Formula, Symmetry, Theory, Mean Bader charge (Pt) [e], Mean Bader charge (In) [e], Mean Bader charge (Ga) [e]
Ga2InPt8, "C2/m, monoclinic", r2SCAN, -0.38, 1.07, 0.97